We ran DD-PBE0 on HSE06 geometries on the vacancy-W pair (V(Hf)–W(Hf)) in ordered Hf0.5Zr0.5O2 [No. 7] (polar orthorhombic phase, Hf and Zr in alternate (001) planes, charge -1, spin 1/2, about C1 symmetry, nucleus: Zr with 7 O at 2.03 to 2.30 Å, 4.17 Å from the atom with the most spin) (remark: this charge is never the stable one; the isotropic part lacks core polarization) and found that its ⁹¹Zr dipolar hyperfine term T (A∥ = a_iso + 2T) is -2.98 MHz.